DFT results

With MACE-MPA-0 (machine-learned potential), we obtain for FeSi (F-43m) an energy difference ΔE with respect to the P213 phase of 1171 meV per atom.